Calculated properties

InGaZnO4 (P2/m, no. 10), vacant Zn site adjacent to a substitutional Sn impurity at the In site (VZn–SnIn), Ga and Zn ordered in rows, charge 0, spin 1/2, on the In site with 6 O at a mean 2.19 Å, about C1 symmetry, nucleus: O with 2 Ga at 1.87 to 2.17 Å and 2 Zn at 2.00 to 2.02 Å, 2.53 Å from the atom with the most spin by HSE06 (remark: this charge is never the stable one) => smallest-magnitude principal value of the ¹⁷O hyperfine tensor 1.20 MHz, ¹⁷O HFC principal value Aii (second largest in magnitude) 1.40 MHz, largest-magnitude principal value of the ¹⁷O hyperfine tensor -40.4 MHz, core-polarization contribution to the ¹⁷O isotropic hyperfine coupling constant 11.5 MHz
aniline adsorbed on GaN(0001), with OH on three in four of the top Ga atoms and H2O on the rest, coverage 0.95 per nm², reacted: C6H8N (with H from the surface, unbound) by RPBE-D3//r2SCAN+rVV10 (remark: not checked against measurements; the slab has an unscreened polarization field; the surface is metastable, as it has a lower form; other products may be lower) => reactive adsorption energy E_ads vs. gas-phase adsorbate (more negative = stronger binding) -0.86 eV
bcc Mo(110) / about 7 Å of melt-quenched MoO2 / fcc Cu(111) junction, mean of 3 small samples, listed from the bottom up, matched at 11:14 surface cells, strained by up to 1.7%, each crystal's close-packed rows turned from the last one's by 4° by r2SCAN (remark: this method missed its lab check; a learned potential made the glass; the film has reacted with the leads) => rigid work of separation at the weakest rigid cut 1.48 J m⁻², relaxed W_sep at the weakest rigid cut 1.02 J m⁻²
sapphire (Al2O3), vacant O site adjacent to a substitutional Ge impurity at the Al site (VO–GeAl), charge 0, spin 1/2, about C1 symmetry, nucleus: Ge with 3 O at 1.95 to 2.20 Å, part of the defect and with the most spin by r2SCAN on HSE06 geometries (remark: the isotropic part lacks core polarization) => isotropic component of the germanium-73 hyperfine tensor -809 MHz, ⁷³Ge dipolar hyperfine constant T (A∥ = a_iso + 2T) -5.35 MHz
alpha-quartz SiO2 (P3_221, no. 154), substitutional Sb impurity at the Si site (SbSi), net magnetization 1 μB (q = 0), 0 μB (q = -1), metastable geometry for q = 0 by HISS (remark: such barriers missed their lab check, and real ones can be far lower) => electron capture barrier Eb (classical, CCD, initial charge state q = 0) 1.09 eV, Marcus barrier for electron capture in charge state 0 1.02 eV, Marcus barrier for hole capture in charge state -1 1.64 eV
vacuum-separated HfO2 (111) slab containing 8 cation planes and constructed from the non-centrosymmetric orthorhombic structure (space group Pca2_1), polar axis along c, in-plane lattice parameters relaxed, areas refer to the as-cut cell, clean surfaces by one-shot HSE06 on r2SCAN+rVV10 orbitals and geometries (remark: not checked against measurements; includes the effect of the field from its faces' net charge) => slab energy in excess of the bulk crystal divided by the total area of both surfaces 1.445 J m⁻², energy with respect to the bulk monoclinic (P21/c) phase 325.0 meV per cation
Cu (Fm-3m), cleavage on the (310) plane, cut between atomic planes 0.56 Å apart by r2SCAN (remark: not checked against measurements) => work of cleavage into two relaxed (1×1) surfaces 3.79 J m⁻², ideal work of separation W_sep to create two unrelaxed surfaces 3.91 J m⁻², theoretical cohesive strength for rigid-block separation 22.9 GPa, crack opening at the maximum of the traction–separation curve 0.6 angstrom, rigid separation energy per cut bond 0.35 eV
Ru (P6_3/mmc, no. 194), P interstitial (P_i), most favorable site, P 6-fold coordinated to Ru, μ_P referenced to PH3 consumed and H2 formed by r2SCAN (remark: not checked against measurements; the small cell strains the interstitial, raising its energy) => dissolution energy neglecting zero-point vibrations 3.37 eV, ZPE-corrected solution energy 3.23 eV
t-ZrO2, substitutional Sr impurity at the Zr site (SrZr), under the most favourable growth conditions for the dopant, Δμ_Sr = -5.68 eV and Δμ_Zr = -8.96 eV relative to the elemental phases by r2SCAN with HSE06 band edges (remark: not checked against measurements) => formation energy in the 0 charge state with the Fermi level at the valence band maximum 3.62 eV, formation energy in the -2 charge state with the Fermi level at the valence band maximum 6.54 eV, formation energy ΔEf with the Fermi level at the center of the bandgap 0.83 eV
the gas-phase dissociative electron attachment e⁻ + Si2HCl5 → SiHCl2SiCl2⁻ + Cl, parent molecule: pentachlorodisilane by B2GP-PLYP-D3(BJ)//ωB97X-D3(BJ) (remark: not checked against measurements) => 0 K thermochemical threshold energy 1.62 eV
TiSi2 (Fddd, no. 70), tin on the silicon sublattice at the (001) stacking fault, 1/4[110] shift, indexed in the cell with c > a > b by RPBE on r2SCAN geometries (remark: not checked against measurements) => E_seg at the site nearest the fault plane, negative for binding -0.104 eV
MoO2Br2 + H → MoO2Br + HBr reaction with all species adsorbed on Mo(110) by RPBE//rev-vdW-DF2 (remark: this method puts whole depositions too far uphill) => reaction energy relative to isolated adsorbed species, without coadsorbate interactions 2.17 eV
reaction of aqueous [Sr(H2O)9]2+ with Cl- to form [SrCl(H2O)7]+ and 2 H2O by ωB97M-V/C-PCM//B3LYP-D4 with no outer waters (remark: the same calculation in ωB97M-V/SMD missed its lab check) => log10 of the association constant at 25 °C 1.1
Heusler LuNi2Sn (Fm-3m, no. 225), cell and coordinates from the r²SCAN meta-GGA by r2SCAN + SOC + Boltzmann transport with a constant relaxation time (remark: the same calculation in r2SCAN missed its lab check on Hall coefficients for a constant mean free path) => normal Hall coefficient at 295 K (low field, negative for n-type conduction) 3.97 ×10⁻¹⁰ m³/C
the reaction TiCp(NH)Cl2* → TiCpNCl2* + H* on N/Ti-terminated TiN(100) by r2SCAN+rVV10//rev-vdW-DF2 (remark: the same calculation in rev-vdW-DF2 missed its lab check) => ETS − EIS, with the adsorbed reactant as initial state 1.06 eV
BN (F-43m), O migration by the interstitial mechanism, path: the lowest for long-range travel, charge 0 by PBEsol (remark: not checked against measurements) => minimum eigenvalue of ΔPij = Pij(saddle) − ⟨Pij(ground state)⟩, averaged over orientations, P being the elastic dipole tensor (positive for expansion) -17.1 eV, ΔP2 (ΔP1 ≤ ΔP2 ≤ ΔP3), principal values of the saddle-point elastic dipole minus the orientation-averaged ground-state dipole, positive = expansive 8.6 eV, maximum eigenvalue of the elastic dipole difference P_saddle − ⟨Pgs⟩, with ⟨ ⟩ the average over orientations (positive = expansive) 17.7 eV
Si0.5Ge0.5(100)-(2×1), with one H on each dimer atom, etch step (*Si)GeH3 + *Si-H → *Si + *Si + GeH4(g) (GeH4 leaving, with a neighbour's H; once the site has reacted with 2 H2), at the Ge that starts bonded to H at 1.53, H at 1.53, H at 1.54 and Si at 2.39 Å, whose 2.39 Å bond breaks, 1.22 nm² cell by rev-vdW-DF2//r2SCAN+rVV10 (remark: r2SCAN+rVV10 missed its lab check on barriers; may include the relief of strain in an etched pit; one random arrangement of the alloy) => reverse barrier from the adsorbed products 0.66 eV
4H-SiC (P6_3mc, no. 186), O interstitial adjacent to a substitutional Be impurity at the Si site (O_i–Be_Si), 4H polytype, charge -2, Cs symmetry, atom: the defect's O, with 1 C, 1 Be and 1 Si as neighbours by r2SCAN => maximum eigenvalue of the atom's 3×3 on-site Hessian block (all other atoms frozen) 47.3 eV/Å², on-site force constant along the intermediate principal axis (all other atoms fixed) 18.1 eV/Å², lowest eigenvalue of the single-atom Hessian (all other atoms frozen) 4.33 eV/Å²
the gas-phase dissociative electron attachment e⁻ + WOCl → WCl + O⁻ by CCSD(T)//ωB97X-D3(BJ) (remark: not checked against measurements; some of this molecule's thresholds have a large triples correction) => 0 K thermochemical threshold energy 6.23 eV
Σ41 (540)[001] symmetric tilt grain boundary in fcc Al by r2SCAN (remark: not checked against measurements) => interfacial work of separation 1.82 J m⁻²
Nb (Im-3m, no. 229), isolated 3.05 nm thick (110) slab, 13 monolayers, 300 K, transport along [1-1-1] by PBEsol + non-self-consistent spin-orbit coupling on rescaled r2SCAN geometries (remark: not checked against measurements) => ballistic conductance divided by width (Gb/W) 57.9 G₀/nm, area-normalized ballistic conductance 1.49 ×10¹⁵ S/m², ballistic conductance per unit area relative to bulk 0.775, σ/σ_bulk in the constant relaxation time approximation with τ = τ_bulk 0.649
Y-doped wurtzite AlN with Y on 33.3% of cation sites, fully relaxed, single Al32Y16N48 SQS by PBEsol (remark: the same calculation in r2SCAN+rVV10 missed its lab check) => ordinary component of the high-frequency dielectric tensor, E ⊥ c 5.67, ε∞,∥ 5.78
amorphous In-Ga-Zn-O (In:Ga:Zn = 5:1:3), Ga atom (bonded to 5 O; to 4 O without the defect; 3.51 Å from the defect) at interstitial H (charge -1; as a hydroxyl; nearest metals In at 2.5 Å, In at 2.6 Å, In at 2.6 Å, In at 2.7 Å and Zn at 3.4 Å) by r2SCAN (remark: not checked against measurements; a learned potential made the glass; it may ionize in a larger cell; metals trap two of the electrons, and in HSE06 such forms are almost never as stable as charge +1; includes a lasting rearrangement of the glass; without the cell's charged background, about 0.2 eV higher per unit of positive charge; with the core hole its sign may differ) => Ga 1s BE shift (initial state only) vs. mean Ga BE of the defect-free film -0.25 eV, Ga 1s binding energy shift in the initial-state approximation, relative to the same atom without the defect -0.07 eV
monolayer ZrSe2 on a polar monolayer of α-In2Se3-type Ga2Se3, 1×1 on 1×1 cells, the polar layer strained to fit, the polar layer's dipole away from ZrSe2, which lies on its sixfold side by optB86b-vdW (remark: not checked against measurements) => valence band offset (ZrSe2 VBM minus polar-layer VBM) 0.342 eV, energy of the highest ZrSe2 valence state with respect to the vacuum underneath the polar layer -4.583 eV, conduction band edge difference (ZrSe2 minus polar layer) -0.362 eV, E_CBM(ZrSe2) − E_vac(below the polar layer) -4.217 eV
the gas-phase reaction PH2(OiPr) → PH + iPrOH by transition-state theory on PBE0-D3(BJ) (remark: not checked against measurements; the products need a change of spin) => log10 of the high-pressure-limit unimolecular rate constant k∞ in s⁻¹ at 200 °C -15.0, log10 of the high-pressure-limit unimolecular rate constant k∞ in s⁻¹ at 300 °C -10.0, log10 of the high-pressure-limit unimolecular rate constant k∞ in s⁻¹ at 400 °C -6.5
a-Si3N4 surface bearing 4.3 NH2 groups and 4.3 NH groups per nm², reaction N-H* + MoCl5 → N-MoCl4* + HCl at a full inhibitor layer of benzenethiol (bound by PhSH + NH2* → C6H5S* + NH3; 3.4 per nm²), lateral cell area: 1.16 nm² by r2SCAN+rVV10 (remark: not checked against measurements; its edge-sharing tetrahedra may be unusually reactive; one patch of a glass that a learned potential made; the slab has a lower form) => transition-state energy relative to the separated reactants 2.07 eV, barrier height measured from the adsorbed state 2.66 eV, TS energy on the inhibited surface relative to that on the uninhibited surface, each at its best site 3.06 eV, E(adsorbed products) − E(separated reactants) 1.81 eV, reaction energy from the separated reactants to the separated products 1.35 eV
transition state in the aqueous cleavage of the Al-O bond of Al(OH)2(H2O)-OAl(OH)2(H2O) (a cluster model of Al2O3) by HBr, 3 further explicit waters, etchant at 1 mol/L, its parts already together, direct path with no adduct; at this point: Al-Br forms and Al-O breaks by ωB97M-V/SMD//B3LYP-D4 => Al(central)–O(leaving) Wiberg index 0.09, IAO partial charge of the central Al 1.32 e, IAO partial charge of the leaving oxygen atom -0.94 e, WBI(Al–Br, forming) 0.75
amorphous In-Ga-Zn-O (In:Ga:Zn = 4:2:3), Ga atom (bonded to 5 O; to 4 O without the defect; 2.49 Å from the defect) at interstitial H (charge -1; as a hydroxyl; nearest metals Ga at 2.2 Å, Zn at 2.2 Å, Ga at 2.5 Å, Zn at 2.6 Å and In at 3.1 Å) by r2SCAN (remark: not checked against measurements; a learned potential made the glass; metals trap two of the electrons, and in HSE06 such forms are almost never as stable as charge +1; includes a lasting rearrangement of the glass; without the cell's charged background, about 0.2 eV higher per unit of positive charge; with the core hole its sign may differ) => Ga 1s BE shift (initial state only) vs. mean Ga BE of the defect-free film -0.27 eV, Ga 1s binding energy shift in the initial-state approximation, relative to the same atom without the defect -0.12 eV
Li7Sn2 (Cmmm), r2SCAN structure, axes c < a < b by LAK => product of bulk resistivity and electron mean free path for current along a, with constant mean free path 51.9 ×10⁻¹⁶ Ω m², product of bulk resistivity and electron mean free path for current along b, with constant mean free path 115 ×10⁻¹⁶ Ω m², ρλ along the c axis at constant λ 27.1 ×10⁻¹⁶ Ω m², resistivity × mean free path (constant MFP, based on direction-averaged conductivity) 46.3 ×10⁻¹⁶ Ω m²
gas-phase dissociative electron attachment e⁻ + ReO2(OMe) → ReO2 + OCH3⁻ by r2SCAN-D4//ωB97X-D3(BJ) (remark: not checked against measurements) => 0 K thermochemical threshold energy 3.32 eV
cubic Y2O3 (Ia-3, no. 206), Si hopping between interstitial positions, path: the lowest for long-range travel, charge +4 by HSE06 (remark: not checked against measurements) => migration energy 3.17 eV, volume of migration, defined as +∂Em/∂p -4.3 Å^3, lowest slope of migration energy vs. tensile biaxial strain in the (001) plane among hop orientations -35 meV/%, dE_m/dε for in-plane biaxial strain, (001) plane (ε > 0 in tension, max. over orientations) 86 meV/%, (∂Em/∂ε)_min over orientations, uniaxial stress along [110], tension positive -54 meV/%, upper limit over orientations of the slope of hopping barrier versus tensile strain, uniaxial loading along [110] 90 meV/%
Ge (Fd-3m), under a constant hydrostatic tension of 2 GPa, in tension along [100], other stresses relaxed, stress and strain counted from the hydrostatic state by r2SCAN (remark: on a k-mesh that may miss the band edges) => calculated energy gap Eg at tensile strain ε = 12.5% 0.00 eV, calculated energy gap Eg at tensile strain ε = 15% 0.00 eV, calculated energy gap Eg at tensile strain ε = 17.5% 0.00 eV, calculated energy gap Eg at tensile strain ε = 20% 0.00 eV, calculated energy gap Eg at tensile strain ε = 22.5% 0.00 eV, calculated energy gap Eg at tensile strain ε = 25% 0.00 eV